Calculated properties

According to r²SCAN + a Boltzmann size-effect model, V2AlC MAX phase (P63/mmc) ((0001) top surface, current in that plane and perpendicular to [11-20], single crystal with fully diffuse surfaces) (remark: not checked against measurements; its bulk resistivity comes from a calculation that missed its lab check) has a thin-film resistivity at 295 K (5 nm thick) of 17.9 μΩ cm, a thin-film resistivity at 295 K (10 nm thick) of 15.8 μΩ cm and a thin-film resistivity at 295 K (20 nm thick) of 14.8 μΩ cm.
At the transition-state theory on r²SCAN+rVV10 level, the reaction SiH3CH3(g) → SiH2CH3* + H* (dissociative adsorption) at neighbouring atoms of two dimers in one row (bare Ge and bare Ge) on clean Ge(001)-2×1 (2.56 nm² cell) (remark: this method missed its lab check on barriers) shows a log10 of the rate of crossing the barrier in s⁻¹ (from the gas at 1 Torr, per free site, 300 °C) of 0.6, a log10 of the rate of crossing the barrier in s⁻¹ (from the gas at 1 Torr, per free site, 400 °C) of 0.8, a log10 of the rate of crossing the barrier in s⁻¹ (from the gas at 1 Torr, per free site, 500 °C) of 1.0, a log10 of the rate constant of crossing the barrier in s⁻¹ (from the adsorbed state, 300 °C) of 7.1, a log10 of the rate constant of crossing the barrier in s⁻¹ (from the adsorbed state, 400 °C) of 7.8 and a log10 of the rate constant of crossing the barrier in s⁻¹ (from the adsorbed state, 500 °C) of 8.4.
At the ωB97X-D3(BJ) level, gaseous TiEtCl2⁻ (triplet, rearranged, anion of: dichloro(ethyl)titanium) shows a Hirshfeld charge on the Ti atom of 0.18 e, a least positive Hirshfeld charge on one Cl atom of -0.42 e, a most positive Hirshfeld charge on one Cl atom of -0.39 e, a Hirshfeld spin population on the Ti atom of 1.87, a lowest Hirshfeld spin population on one Cl atom of 0.03 and a highest Hirshfeld spin population on one Cl atom of 0.05.
According to HSE06, a vacant Al site in theta-Al2O3 (charge -2, spin 1/2, on the Al site with 4 O at a mean 1.77 Å, about Cs symmetry, nucleus: O with 4 Al at 1.80 to 2.07 Å, 2.62 Å from the atom with the most spin, mean of 2 alike) has a principal ¹⁷O hyperfine value (smallest in size) of -1.19 MHz, a principal ¹⁷O hyperfine value (middle in size) of -1.24 MHz, a principal ¹⁷O hyperfine value (largest in size) of -18.7 MHz and a core-polarization part of the isotropic ¹⁷O hyperfine coupling of 4.48 MHz.
At the PBEsol ΔSCF on r²SCAN+rVV10 geometries level, an N atom (bonded to 2 C and Hf) of intact adsorbed Hf(NEtMe)4 on CoSi2(111) (bare, Si-Co-Si termination) (0.91 nm⁻² coverage) (remark: its lab check passed, but had no case like this; the hole is probably overscreened in this small cell) shows a core-level N 1s binding energy (from the Fermi level, calibrated to one measured line) of 398.28 eV.
According to HSE06, one added water molecule (whole or as two hydroxyls) in amorphous In2O3 (at a site beside a void where it rests at charge 0 as two hydroxyls, with O bonded to In at 2.15 Å, In at 2.17 Å, In at 2.19 Å, and O bonded to In at 2.14 Å, In at 2.17 Å, Fermi level at the conduction band minimum, against water vapour) (remark: a learned potential made the glass; not checked against measurements, and a related check on crystals missed; without dispersion; one site in one model) has a formation energy (charge 0) of -0.86 eV.
At the r²SCAN+rVV10 level, Zn and V co-doped wurtzite AlN (8.33% and 4.17% of cation sites, respectively) (fully relaxed, single Al42Zn4V2N48 SQS) shows a longitudinal sound speed along c at open circuit of 10.35 km/s.
At the r²SCAN molecular dynamics level, the recoil ejection of Cl from the surface of Cl-modified W(110) (4.7 Cl nm⁻² added to the bare surface) (outermost Cl atom with 3 Cl-W bonds to the surface, 4.457 eV recoil along the outward surface normal, 0.85 nm² cell, 0 K, single trajectory) shows a force pulling the Cl back (at 10.52 fs) of 1.95 eV/Å, a force pulling the Cl back (at 23.13 fs) of 1.81 eV/Å, a force pulling the Cl back (at 38.07 fs) of 1.40 eV/Å, a force pulling the Cl back (at 52.86 fs) of 1.02 eV/Å, a force pulling the Cl back (at 73.99 fs) of 0.56 eV/Å and a force pulling the Cl back (at 98.76 fs) of 0.32 eV/Å.